Computed values

1. rhombohedral In2S3 in R-3c: r2SCAN+rVV10 with independent particles and HSE06's gap, where absorption reaches 1 per μm (remark: by direct transitions alone, 0.48 eV above the indirect gap) E(α = 1 μm⁻¹) 1.97 eV